Simulation summary

cubic boron nitride, complex formed by a C dopant on a B site and an O dopant on a N site, charge 0, C3v symmetry by HSE06 at r²SCAN's lattice → mean distance from C to 3 N neighbours (for the defect's C, 96-site cell, one k-point) 1.464 Å, mean distance from O to 3 B neighbours (for the defect's O, 96-site cell, one k-point) 1.519 Å